First-principles data

Calculations on monoclinic LuYO2(O2) (space group Cm) (temperature: 300) with DFT-HSE06 yield a lattice thermal conductivity along c at 300 K by the Boltzmann equation in HSE06 of 11.69 W/(m K).
With DFT-r2SCAN, we obtain for monoclinic La2IrCu (space group P2_1/m) a density of 9.06 g/cm³, an energy above competing phases of 1 meV/atom, a cohesive energy of 5.26 eV/atom and a states at Fermi level of 0.74 per eV per atom.
With r²SCAN+rVV10, we obtain for tetragonal ordered Cd0.2Zn0.8Se (space group I-4) (temperature: 300) a lattice thermal conductivity along c at 300 K by the Boltzmann equation in r2SCAN of 7.60 W/(m K).
With r²SCAN+U, we obtain for triclinic Ca2Mo3O8 (space group P-1) an energy of formation of -2.47 eV/atom.
Calculations on trigonal GeTe2 (space group P-3m1) (wavelength: 633, thickness: 10) with DFT-r2SCAN yield a yellowness b* of 9, a chroma C* of 11, a share of sunlight that a flat surface absorbs of 18 %, a transmittance of daylight through a film 10 nm thick of 33 %, a width of the hyperbolic range of photon energy of 0.00 eV and a contrast of the reflectance between polarisations at 633 nm of 6 points.
With r²SCAN+rVV10, we obtain for monoclinic Cu2B2SeS3 (space group C2) a shear modulus of 65 GPa and a Young's modulus of 164 GPa.
Calculations on triclinic BaV8O16 (space group P-1) (gap: own, wavelength: 365, period: 100, width: 30, height: 150) with r²SCAN+U, with independent particles yield a film's refractive index n at 365 nm of 2.80 and a film's extinction coefficient k at 365 nm of 0.63.
Calculations on trigonal Mg2TaN2 (space group P-3m1) with r²SCAN+rVV10 yield a volume of 12.4 Å³/atom.